Computed values

Si2Te in Cmcm, #63, isolated sheet, 2-layer by r2SCAN+rVV10 => cleavage energy Ecl 0.34 J/m²
InSbS in C2/m, #12, isolated sheet, 2-layer by r2SCAN+D3(BJ) => cleavage energy Ecl 0.32 J/m²
ZrSnTe4 in P2/m, sheet, 1 layer by r2SCAN+D3(BJ)-ATM => cleavage energy Ecl 0.25 J/m²
SbS2 in C2/m, #12, isolated sheet, 2-layer by r2SCAN+D3(BJ) => cleavage energy Ecl 0.42 J/m²
MnCoS2 in P-4m2, #115, isolated sheet, 1 layer thick by rev-vdW-DF2 => cleavage energy Ecl 0.38 J/m²
NiSe2 (nickel diselenide) in P-3m1, #164, isolated sheet, 2-layer by DFT-LDA => cleavage energy Ecl 0.67 J/m²
Sb6S4Te5 in C2/m, #12, isolated sheet, 2-layer by HSE06+D3 => cleavage energy Ecl 0.24 J/m²
Mg2SeI2 in R-3m, sheet, 3 layers by r2SCAN+D3(BJ) => cleavage energy Ecl 0.22 J/m²
SnGeTe3 in P-31m, #162, isolated sheet, 1 layer thick by rVV10 => cleavage energy Ecl 0.44 J/m²
MnS6F2 in C2/m, sheet, 1 layer by DFT-LDA (remark: not the ground state) => cleavage energy Ecl 0.42 J/m²
VPO5 (oxovanadium(V) phosphate) in P4/nmm, #129, isolated sheet, 2-layer by r2SCAN+D3(BJ) => cleavage energy Ecl 0.40 J/m²
CuB2C8N8 (copper(II) tetracyanidoborate) in C2/m, #12, isolated sheet, 2-layer by r2SCAN+D3(BJ) => cleavage energy Ecl 0.44 J/m²
ordered PtS0.75Se1.25 in Cm, #8, isolated sheet, 2-layer by rVV10 => cleavage energy Ecl 0.56 J/m²
CdZn2Se3 in P21/m, sheet, 2 layers by r2SCAN+D3(BJ) => cleavage energy Ecl 0.39 J/m²
ordered In0.75Ga0.25Se0.75S0.25 in Pmc21, #26, isolated sheet, 2-layer by PET-OMat-S+D3(BJ) (machine-learned potential) => cleavage energy Ecl 0.31 J/m²
Hf2NbTe6 in C2/m, #12, isolated sheet, 2-layer by rVV10 => cleavage energy Ecl 0.42 J/m²
TaS5 in P21/m, #11, isolated sheet, 2-layer by r2SCAN+D3(BJ) => cleavage energy Ecl 0.33 J/m²
ordered GaTe0.25S0.75 in Cm, #8, isolated sheet, 1 layer thick by r2SCAN+D3(BJ) => cleavage energy Ecl 0.25 J/m²
WSnS4 in Pmmn, #59, isolated sheet, 2-layer by rVV10 => cleavage energy Ecl 0.46 J/m²
Hf2ZrSn2S10 in Cm, #8, isolated sheet, 1 layer thick by rVV10 => cleavage energy Ecl 0.35 J/m²
TiGeTe6 in C2/m, sheet, 1 layer by rVV10 => cleavage energy Ecl 0.40 J/m²
ordered Hf0.75Ti0.25Se2 in P2/m, #10, isolated sheet, 1 layer thick by HSE06+D3 => cleavage energy Ecl 0.25 J/m²
ordered WS1.5Te0.5 in P2/m, #10, isolated sheet, 1 layer thick by r2SCAN+D3(BJ)-ATM+SOC => cleavage energy Ecl 0.33 J/m²
NbMn2S6 in C2/m, #12, isolated sheet, 2-layer by rVV10 (remark: doubtful: the cells may differ in a second way, such as a distortion that only some of them made, so their differences needn't come from the stated change) => cleavage energy Ecl 0.47 J/m²
TaWMoSe6 in Cm, #8, isolated sheet, 2-layer by rVV10 => cleavage energy Ecl 0.52 J/m²
MgS2C2O6F6 in R-3, #148, isolated sheet, 1 layer thick by HSE06+D3 => cleavage energy Ecl 0.09 J/m²
ScBi2SbSe6 in Cm, #8, isolated sheet, 2-layer by HSE06+D3 => cleavage energy Ecl 0.24 J/m²
NbS2H in R3m, #160, isolated sheet, 3-layer by rev-vdW-DF2 => cleavage energy Ecl 0.36 J/m²
PtTe2 (platinum ditelluride) in C2/m, #12, isolated sheet, 3-layer by r2SCAN+D3(BJ) => cleavage energy Ecl 0.47 J/m²
YBiO2I2 in P4mm, #99, isolated sheet, 3-layer by BEEF-vdW => cleavage energy Ecl 0.18 J/m²
CdI2 (cadmium diiodide) in P-3m1, #164, isolated sheet, 1 layer thick by HSE06+D3 => cleavage energy Ecl 0.13 J/m²
In2ZrI6 in R-3, sheet, 2 layers by r2SCAN+rVV10 => cleavage energy Ecl 0.21 J/m²